Simulation summary

Lu3PtAl3Ge2 (P-62m, no. 189) by r²SCAN+rVV10 → second-largest principal plasma energy ħω_p as a fraction of the largest 1, α_sol (flat surface) 50 %, visible light transmission (VLT) at 10 nm film thickness 20 %, Q_LSP (−ε′/ε″) at 633 nm 0.00, spectral reflectance at 633 nm 50 %, variation of reflectance R with polarisation at 633 nm 2 points
ordered SrSe0.75S0.25 (R-3m, no. 166) by phonons at Γ and the response to a field (r²SCAN+rVV10) → DC dielectric constant specified in the AMSET settings 10.2, effective polar phonon frequency in energy units 28 meV
Cd2O(OH)2 (P-3m1, no. 164) by r²SCAN+D4 → shear modulus μ 21 GPa, Young's modulus E 56 GPa
CaSe (F-43m, no. 216) by r²SCAN+rVV10 → net magnetic moment μ 0.00 μB per atom
Li2HfP2 (P-3m1) by r²SCAN+rVV10 → volume per atom 16.6 Å3/atom
LuBi3O6 (R-3, no. 148) by DFT-r2SCAN → E_form -1.89 eV atom⁻¹
Ca5ScO6 (C2/m, no. 12) by phonons alone in r²SCAN, at 300 K → electronic mean free path ℓ at T = 300 K from r²SCAN, with any spin–orbit coupling correction included 10.7 nm, phonon contribution to the electrical resistivity at 300 K at the r2SCAN level, with any spin-orbit coupling (SOC) correction included 25.99 μΩ-cm
V3Zn (Cmmm, no. 65) by DFT-r2SCAN → density 6.76 g/cc, energy relative to competing phases 8 meV atom⁻¹, energy of cohesion 3.91 eV atom⁻¹, DOS at the Fermi level 0.89 per eV per atom
Sn3WO6 (C2/c, no. 15) by r²SCAN+rVV10 → density 6.50 g/cc, energy relative to competing phases 35 meV atom⁻¹, energy of cohesion 5.39 eV atom⁻¹
Ca3Ga2Sn2SiO12 (I4_1/acd, no. 142), (110) slab by DFT-r2SCAN → surface energy per unit area 2.12 J/m²
SrCaPb (Pnma, no. 62) by G0W0 with spin-orbit coupling → calculated Eg 0.61 eV
ZrTa2C2 (Immm), (001) surface by DFT-r2SCAN → surface energy per unit area 2.78 J/m²
RbScMo2O8 (P-3m1, no. 164), (10-13) slab by r²SCAN+rVV10 → surface energy per unit area 0.46 J/m²
Bi4Te5S (Cm) by r²SCAN+rVV10 (remark: without LO-TO splitting) → top zone-centre optical mode 208 cm-1
ordered Cd0.25Zn0.75Se (P-43m, no. 215) by DFT-r2SCAN → volume per atom 24.2 Å3/atom
Ba2CuZn (P6_3/mmc, no. 194) by phonons alone in r²SCAN, at 300 K → electronic mean free path ℓ at T = 300 K from r²SCAN, with any spin–orbit coupling correction included 4.8 nm, phonon contribution to the electrical resistivity at 300 K at the r2SCAN level, with any spin-orbit coupling (SOC) correction included 48.18 μΩ-cm
wurtz-stannite Cu2MnSiS4 by r²SCAN, with PBEsol+U's ε∞ → maximum zone-center phonon frequency with LO-TO splitting 533 cm-1
Nd3Rh3Si (C2/m, no. 12), (20-1) slab by DFT-r2SCAN → surface energy per unit area 0.87 J/m²
β-Ca3N2 by DFT-HSE06 → net magnetic moment μ 0.00 μB per atom
HoNi5B2 (Immm, no. 71) by phonons alone in r²SCAN, at 300 K → r2SCAN electron mean free path at 300 K 7.4 nm
double perovskite Ca2InTaO6 by r²SCANh → volume per atom 12.4 Å3/atom
Y3InN2 (P63/mmc), temperature: 300, mass of: In, mass: 27.0 by Boltzmann equation in the hybrid HSE06, with In's mass set to 27 → average phonon linewidth-to-frequency ratio at 300 K from the HSE06 Boltzmann transport equation with the mass of one element altered 1.35 %, proportion of lattice thermal conductivity due to interband phonon tunnelling at 300 K (Boltzmann transport, HSE06, modified mass for one element) 2.04 %, HSE06-BTE ratio of four-phonon to total scattering for heat-conducting modes at T = 300 K, with the mass of one atomic species altered 12.1 %, κL-weighted median phonon MFP at 300 K (HSE06 BTE, one element's atomic mass modified) 26.8 nm
Mg2TaN2 (P-3m1, no. 164) by r²SCAN+rVV10 → density 6.90 g/cc, energy relative to competing phases 181 meV atom⁻¹, energy of cohesion 5.27 eV atom⁻¹, DOS at the Fermi level 0.29 per eV per atom
Sc3MgC4 (Immm, no. 71), spin-orbit: if heavy by linear response in r²SCAN → λ 0.33
Mn2CoB2 (P4/mbm, no. 127) by DFT-r2SCAN → E_form -0.40 eV atom⁻¹
NiBe2 (Fddd, no. 70) by DFT-r2SCAN → E_form -0.33 eV atom⁻¹
Zr8O3N (P2/m, no. 10), temperature: 300 by DFT-r2SCAN (remark: without scattering by electrons; metallic, and in good metals electrons carry most of the heat; the lattice part leaves out scattering by electrons, so may be too high) → highest principal lattice thermal conductivity (LTC) at 300 K from an r2SCAN phonon BTE calculation 20.99 W m⁻¹ K⁻¹, κL (avg., isotopically pure, 300 K, r2SCAN-BTE) 21.21 W m⁻¹ K⁻¹, r2SCAN-BTE κl ∥ a at 300 K 19.71 W m⁻¹ K⁻¹, lattice thermal conductivity along the b axis at 300 K (BTE, r2SCAN) 20.99 W m⁻¹ K⁻¹, lattice thermal conductivity κL in the c direction at 300 K from the phonon BTE with the r2SCAN functional 16.76 W m⁻¹ K⁻¹
stannite-type CuZn2InS4 by full matrix elements in PBEsol, on HSE06's bands → electron mobility calculated with full electron–phonon matrix elements 640 cm²/Vs
Y3SiSe2 (Immm) by DFT-r2SCAN → shear modulus μ 51 GPa, Young's modulus E 126 GPa
spinel Cu2GeO4 (I41/amd) by r²SCAN+U → Λ50 (r2SCAN+U phonon BTE, 300 K) 65.3 nm, four-phonon contribution to the total scattering rate of heat-carrying phonons at 300 K (BTE, r2SCAN+U) 12.0 %
Al3AsSe3 (Cm, no. 8) by DFT-r2SCAN → density 3.79 g/cc, energy relative to competing phases 10 meV atom⁻¹, energy of cohesion 3.92 eV atom⁻¹
Ba2ZnP2 (Ibam, no. 72) by r²SCAN+rVV10 → net magnetic moment μ 0.00 μB per atom